Calculated properties

| formula | symmetry | method | Sommerfeld coefficient γ [mJ/(mol K²)] |
|---|---|---|---|
| CuAuBe₂ | No. 225 | PBEsol with the coupling to phonons | 3.36 |